Simulation summary

LAK on r2SCAN geometries gives an In atom (bonded to 6 O; 3.78 Å from the defect) at an O vacancy holding two H (charge 0; as two H on metals; the missing O was bonded to 1 In, 1 Ga and 1 Zn; nearest metals Zn at 1.5 Å, Ga at 2.0 Å, In at 2.2 Å, Ga at 2.8 Å and Zn at 3.7 Å) in amorphous indium gallium zinc oxide with an atomic ratio of In:Ga:Zn = 2:1:1 (remark: such values missed their lab check, which had only other elements; a learned potential made the glass) a C_Q(¹¹⁵In) of 149 MHz.
r2SCAN predicts that a Ga atom (bonded to 5 O; 2.56 Å from the defect) at interstitial H (charge -1; as a hydroxyl; nearest metals Ga at 2.6 Å, In at 2.7 Å, In at 2.8 Å, In at 2.9 Å and Zn at 2.9 Å) in amorphous indium gallium zinc oxide with an atomic ratio of In:Ga:Zn = 1:4:1 (remark: such values missed their lab check; a learned potential made the glass; metals trap two of the electrons, and in HSE06 such forms are almost never as stable as charge +1; includes a lasting rearrangement of the glass) has a ⁷¹Ga quadrupolar coupling constant C_Q of -8.1 MHz and a η (EFG) of 0.48.
RPBE on rescaled rev-vdW-DF2 geometries gives As in place of one Si atom in the top plane of the Si/Ti-terminated TiSi(210) surface (axes b < c < a) (remark: the same calculation in rev-vdW-DF2 missed its lab check on pure metals) an energy change on replacing one silicon atom with arsenic drawn from gaseous AsH3 less 3/2 H2, the removed atom going to solid silicon of -1.31 eV and an energy change on moving the impurity to this site from an equivalent site 5.0 Å below the surface of -1.31 eV.
harmonic transition-state theory on rev-vdW-DF2 gives H atom transfer from adsorbed CH3OH to the Al-terminated Al3Ti(110) surface, leaving CH2OH* (remark: this method missed its lab check on barriers; a lower minimum than the products' lies just after the saddle) a base-10 logarithm of the per-site reverse rate constant in s⁻¹ at 300 °C and unit coverages of 1.6.
RPBE//rev-vdW-DF2 predicts that atomic Sc adsorbed on Al/Sc-terminated Al3Sc(111) precovered with 10.3 N per nm² (1.16 nm² cell) (remark: the same calculation in rev-vdW-DF2 missed its lab check on clean surfaces; the surface itself rearranges; may include a further rebuilding of the surface) has a formation energy, Sc(s) reference of -1.71 eV and an adsorption energy difference from the bare surface (positive if weaker) of -2.12 eV.
LAK gives La-for-Ti substitution in a monoclinic HfO2(010) stack with TiN(001) electrodes on both sides (interface #1, 1.0 Å from the electrode's outermost atomic layer, first shell of 5 N and 1 O, 9.4×10¹³/cm²) (remark: one site in one model; includes a wider rearrangement of the stack; not checked against measurements) a formation energy for an electron chemical potential equal to the electrode Fermi level, using double-hcp La and hcp Ti as elemental references of 0.89 eV.
B2GP-PLYP-D3(BJ)//ωB97X-D3(BJ) gives the gas-phase dissociation IrF(CO) → IrF + CO (remark: not checked against measurements; includes a large, rough spin-orbit shift) a 0 K bond dissociation energy of 2.96 eV.
transition-state theory on optB88-vdW//r2SCAN+rVV10 predicts that bis(ethylcyclopentadienyl)ruthenium adsorbed on a full inhibitor layer of 1,3-dimethylimidazol-2-ylidene (bound by IMe → C5H7N2* + ½ H2; 3.4 per nm²) on bare TiN(100) (1.78 nm² cell) (remark: not checked against measurements; its electronic state is in doubt; with estimated vibrations) has an Arrhenius desorption activation energy of the intact molecule at 250 °C of 0.86 eV, a base-10 logarithm of the rate constant for desorption of the intact molecule in s⁻¹ at 150 °C of 7.9, a base-10 logarithm of the rate constant for desorption of the intact molecule in s⁻¹ at 250 °C of 9.9 and a base-10 logarithm of the rate constant for desorption of the intact molecule in s⁻¹ at 350 °C of 11.2.
transition-state theory on rev-vdW-DF2//r2SCAN+rVV10 predicts that tricarbonyl(1,3-cyclohexadiene)ruthenium adsorbed on a full inhibitor layer of acetic acid (bound by AcOH + OH* → C2H3O2* + H2O; 3.4 per nm²), less one molecule per cell, on amorphous SiO2 with 4.1 OH per nm² (1.45 nm² cell, gas at 10 Pa) (remark: not checked against measurements; one patch of a glass that a learned potential made; the slab has a lower form; with estimated vibrations) has a log10 θ_mol,eq (fractional, non-reactive) at 250 °C of -9.5.
HSE06 on r2SCAN geometries predicts that an O atom (bonded to 2 In and 2 Ga; to 2 In and 1 Ga without the defect; 3.47 Å from the defect) at an O vacancy (charge +2; the missing O was bonded to 1 Ga and 2 Zn; nearest metals Zn at 2.4 Å, Ga at 2.5 Å, Zn at 2.7 Å, Zn at 3.0 Å and Zn at 3.4 Å) in amorphous In-Ga-Zn oxide (In:Ga:Zn = 5:1:3) (remark: such values missed their lab check; a learned potential made the glass; includes a lasting rearrangement of the glass) has a ¹⁷O quadrupolar coupling constant C_Q of 1.60 MHz.
scalar-relativistic LDA predicts that an isolated neutral Rh–Cd atom pair (lowest electronic state found, relative to the separated-atom limit) (remark: not checked against measurements) has an interaction potential at an internuclear distance of 2.4 Å of -1.685 eV.
harmonic transition-state theory on r2SCAN+rVV10//rev-vdW-DF2 gives the reaction Zn(C2H5)* + H* → Zn* + C2H6* on Mo(110) (remark: the same calculation in rev-vdW-DF2 missed its lab check on barriers; only an estimate, as no saddle converged) a log10 of the forward rate constant in s⁻¹ at 200 °C, per site at unit coverages of 2.1, a log10 of the forward rate constant in s⁻¹ at 300 °C, per site at unit coverages of 3.8, a log10 of the forward rate constant in s⁻¹ at 400 °C, per site at unit coverages of 5.0 and a base-10 logarithm of the per-site reverse rate constant in s⁻¹ at 300 °C and unit coverages of 4.6.
HSE06 on r2SCAN geometries gives an O atom (neighbours Ga at 1.87 Å (which has 4 O), Zn at 2.00 Å (4 O), Ga at 2.03 Å (5 O), Zn at 2.04 Å (6 O); 2.36 Å from the defect) at interstitial H (charge 0; as H on metal; nearest metals Zn at 1.7 Å, Ga at 1.9 Å, Ga at 2.6 Å, Zn at 2.8 Å and Ga at 3.4 Å) in non-crystalline Ga-Zn oxide of metal composition Ga:Zn = 2:1 (remark: a learned potential made the glass; the structure isn't a minimum in HSE06; this form is never the stable one in HSE06) an atomic s spin population ρs in the PAW sphere of 0.005 electrons and an on-site p spin magnetisation within the PAW radius of 0.094 electrons.
PBEsol on HSE06 geometries predicts that interstitial N in HfZrO4 (space group Pc) (polar orthorhombic phase, Hf and Zr in alternate (001) planes, charge 0, spin 1/2, about C1 symmetry, nucleus: O with 2 Hf at 2.06 to 2.16 Å and 1 Zr at 2.11 Å, 2.59 Å from the atom with the most spin) has an isotropic part of the ¹⁷O hyperfine tensor of -14.5 MHz, a ¹⁷O anisotropic hfi parameter (A∥ − a)/2 of -5.54 MHz, an eQV_zz/h at the ¹⁷O nucleus of 1.59 MHz and a N↑ − N↓ in the atom's Voronoi cell of 0.035 electrons.
r2SCAN-D4/SMD//B3LYP-D4 predicts that the aqueous SiH3-GeH3 + OH⁻ reaction (Si–Ge cleavage, SiGe cluster model) (extra explicit waters: 3, etchant: 1 M, mechanism: associative) (remark: this method missed its lab check) has a Gibbs free energy of the reactant complex relative to the separated reactants at 25 °C of 31.2 kJ/mol, a ΔG_TS1 relative to the sum of the isolated reactants (Si–O bond making, T = 25 °C) of 51.6 kJ/mol, a Gibbs energy change from the separated reactants to the first intermediate (adduct) at 25 °C of 21.5 kJ/mol, a Gibbs free energy of the second intermediate (bond cleaved, new group on the central atom) relative to the separated reactants at 25 °C of 8.4 kJ/mol, a TS3 free energy referenced to the free reactants (H transfer, 25 °C) of 4.3 kJ/mol and a ΔG(separated reactants → product complex) at 25 °C of -62.2 kJ/mol.
ωB97X-D3(BJ) predicts that the gas-phase oxidative addition RhCp + CH4 → RhH(CH3)Cp has a ΔrS(298 K, 1 bar) of -132.0 J/(mol K) and a ΔZPE_rxn of 1.4 kJ/mol.